Computed values

With r2SCAN+rVV10, we obtain for the reaction Ru(EtCp)* + H2 → RuH(EtCp)* + H* (with that H on an atom that held the fragment) on amorphous WO3 with 4.1 OH per nm² (a model of tungsten's native oxide), carrying the product of O-H* + Ru(EtCp)2 → O-Ru(EtCp)* + EtCpH (in-plane cell area 1.46 nm²) (remark: may be too low, as electrons probably enter the slab's coarsely sampled conduction band; one patch of a glass that a learned potential made) a H-O distance at the transition state (a bond that the reaction forms) of 1.09 Å, a Ru-H distance at the transition state (a bond that the reaction forms) of 1.69 Å, a H-H distance at the transition state (a bond that the reaction breaks) of 1.29 Å, a lower bound on the transition state's imaginary frequency of 613 cm-1 and a zero-point correction to the transition-state energy (relative to the separated reactants) of 0.08 eV.
With r2SCAN+rVV10, we obtain for the reaction aniline → NHPh* + H* (by N-H scission) on hydroxylated monoclinic HfO2(-111) surface with 2.3 terminal and 2.3 bridging OH groups per nm² (in-plane cell area 1.31 nm²) (remark: the reference surface relaxed to a lower form; the surface rearranged as it relaxed) a H-O distance at the transition state (a bond that the reaction forms) of 1.10 Å, a N-Hf distance at the transition state (a bond that the reaction forms) of 2.22 Å, a N-H distance at the transition state (a bond that the reaction breaks) of 1.48 Å and a lower bound on the transition state's imaginary frequency of 120 cm-1.
With r2SCAN+rVV10, we obtain for the reaction N-H* + MoO2(acac)2 → N-MoO(OH)(acac)2* (MoO2(acac)2 = bis(acetylacetonato)dioxomolybdenum) on amorphous Si3N4 surface with 4.3 NH2 nm⁻² and 4.3 NH nm⁻² (in-plane cell area 2.33 nm²) (remark: one patch of a glass that a learned potential made; the slab has a lower form) a H-O distance at the transition state (a bond that the reaction forms) of 1.17 Å, a Mo-N distance at the transition state (a bond that the reaction forms) of 1.99 Å, a N-H distance at the transition state (a bond that the reaction breaks) of 1.33 Å and a lower bound on the transition state's imaginary frequency of 603 cm-1.
With r2SCAN+rVV10, we obtain for the reaction aniline → NHPh* + H* (by N-H scission) on amorphous Ta2O5 surface with an OH density of 4.7 nm⁻² (in-plane cell area 1.27 nm²) (remark: one patch of a glass that a learned potential made; the slab has a lower form) a H-O distance at the transition state (a bond that the reaction forms) of 1.12 Å, a N-Ta distance at the transition state (a bond that the reaction forms) of 2.20 Å, a N-H distance at the transition state (a bond that the reaction breaks) of 1.42 Å and a lower bound on the transition state's imaginary frequency of 899 cm-1.
With r2SCAN+rVV10, we obtain for the reaction C2H3O2* + H* → AcOH at a full inhibitor layer of acetic acid (bound by AcOH + OH* → C2H3O2* + H2O; 0.7 per nm²) on methylated a-SiO2 (SiOCH model) with 2.8 Si-CH3 and 1.4 OH per nm² (in-plane cell area 1.45 nm²) (remark: one patch of a glass that a learned potential made; the saddle may be that of another motion; the slab may have a lower form) a H-O distance at the transition state (a bond that the reaction forms) of 2.37 Å, a O-Si distance at the transition state (a bond that the reaction forms) of 3.66 Å, a O-H distance at the transition state (a bond that the reaction breaks) of 0.96 Å, a O-Si distance at the transition state (a bond that the reaction breaks) of 2.04 Å, a lower bound on the transition state's imaginary frequency of 164 cm-1 and a zero-point correction to the activation barrier of -0.03 eV.
With r2SCAN+rVV10, we obtain for the reaction OH* + APTES → C9H22NO3Si* + H2O (APTES = (3-aminopropyl)triethoxysilane) on amorphous Al2O3 surface with an OH density of 7.2 nm⁻² (in-plane cell area 1.11 nm²) (remark: crowded by its periodic images; one patch of a glass that a learned potential made; the slab has a lower form) a H-O distance at the transition state (a bond that the reaction forms) of 1.14 Å, a Al-N distance at the transition state (a bond that the reaction forms) of 1.91 Å, a N-H distance at the transition state (a bond that the reaction breaks) of 1.40 Å and a lower bound on the transition state's imaginary frequency of 608 cm-1.
With r2SCAN+rVV10, we obtain for the reaction BuPO3H2 → O2P(OH)Bu* + H* (by O-H scission; BuPO3H2 = butylphosphonic acid) on Cu2O(100) model of the Cu native oxide, with 5.6 bridging OH sites per nm² (in-plane cell area 1.43 nm²) a H-O distance at the transition state (a bond that the reaction forms) of 1.29 Å, a O-Cu distance at the transition state (a bond that the reaction forms) of 2.25 Å, a O-H distance at the transition state (a bond that the reaction breaks) of 1.11 Å and a lower bound on the transition state's imaginary frequency of 136 cm-1.
With r2SCAN+rVV10, we obtain for the reaction C3H9OSi* + H2 → C3H10OSi + H* at a full inhibitor layer of (dimethylamino)trimethylsilane (bound by SiMe3(NMe2) + H* → SiC3H9* + C2H7N; 3.4 per nm²) on amorphous TiO2 with 4.1 OH per nm² (1.46 nm² cell) (remark: one patch of a glass that a learned potential made) a H-O distance at the transition state (a bond that the reaction forms) of 1.11 Å, a H-Ti distance at the transition state (a bond that the reaction forms) of 1.89 Å, a H-H distance at the transition state (a bond that the reaction breaks) of 1.14 Å, a O-Ti distance at the transition state (a bond that the reaction breaks) of 2.06 Å, a lower bound on the transition state's imaginary frequency of 668 cm-1 and a zero-point correction to the transition-state energy (relative to the separated reactants) of 0.10 eV.